Simulation summary

Within vdW-DF3-opt1, the ordered Hf0.6Zr0.4C (110) surface (I4/mmm) (9.3 Å film) is found to have a theoretical VBM–CBM gap of 0.00 eV.
A neutral missing P atom in PRuSr (P4/nmm) (24-atom cell) was studied in r²SCAN, where its DOS within ~0.4 eV of E_F equals 0.614 states/eV per atom.
Within PET-OMat-S (machine-learned potential), Hf5NbC3 (P31m) is found to have an enthalpy of formation of -0.66 eV/atom.
Within GGA-PBEsol, the As2CaSrZn (010) surface (Cmc21) (8.2 Å film) is found to have an ionization energy of 2.57 eV.